Computed values

formula	symmetry	functional	result
Nb2LaCaO6	No. 155	HSE06	density of states N(E) averaged over approximately EF ± 0.2 eV 0.374 states/eV per atom
HfWSi2	No. 44	HSE06	density of states N(E) averaged over approximately EF ± 0.2 eV 0.309 states/eV per atom; average band velocity magnitude at EF 5.927 10⁵ m/s